First-principles data

When the manganese cobalt germanide MnCo₅Ge₂ (#123) is calculated with DFT (r2SCAN), the magnetic moment per atom is 1.28 Bohr magnetons per atom. When Rb₃Ba₄AgHf₂Zr₂Nb₄O₂₄ (#35) is calculated with DFT (r2SCAN), the magnetic moment per atom is 0.00 Bohr magnetons per atom. We ran optB86b-vdW on Ge₃SiS₈ (#1) and found that its magnetic moment per atom is 0.00 Bohr magnetons per atom. When MgBe4Se5 (P21) is calculated with r²SCAN+rVV10, the magnetic moment per atom is 0.00 Bohr magnetons per atom. We ran DFT (r2SCAN) on the cobalt sulfide CoS₂ (#205) and found that its magnetic moment per atom is 0.33 Bohr magnetons per atom. In experiments on it, the saturation moment per atom is 0.27 μB (pyrite, given as unpaired electrons per Co, saturation magnetization). When the zirconium lead telluride Zr₆PbTe (#200) is calculated with r²SCAN+rVV10, the magnetic moment per atom is 0.00 Bohr magnetons per atom. When the zinc chloride ZnCl₂ (#72) is calculated with HSE06+D3, the magnetic moment per atom is 0.00 Bohr magnetons per atom. When CaGeAs₂ (#122) is calculated with DFT (r2SCAN), the magnetic moment per atom is 0.00 Bohr magnetons per atom. We ran DFT (PBEsol) on intermetallic Ca₂InGa (#225) and found that its magnetic moment per atom is 0.00 Bohr magnetons per atom. We ran hybrid DFT (HSE06) on AgAlSeS (#9) and found that its magnetic moment per atom is 0.00 Bohr magnetons per atom. When rock-salt CdS (Fm-3m) is calculated with DFT (r2SCAN), the magnetic moment per atom is 0.00 Bohr magnetons per atom. We ran DFT (r2SCAN) on intermetallic Cu₁₃Cd₂Sn₃ (#119) and found that its magnetic moment per atom is 0.00 Bohr magnetons per atom. When Si(SeO₃)₂ (#14) is calculated with DFT (r2SCAN), the magnetic moment per atom is 0.00 Bohr magnetons per atom. We ran r²SCAN+rVV10 on the potassium tantalum oxide K₃TaO₄ (#13) and found that its magnetic moment per atom is 0.00 Bohr magnetons per atom. We ran hybrid DFT (HSE06) on HfGeO4 (I41/a) and found that its magnetic moment per atom is 0.00 Bohr magnetons per atom. We ran DFT (PBEsol) on the rhodium silicide Rh₅Si₃ (#55) and found that its magnetic moment per atom is 0.00 Bohr magnetons per atom.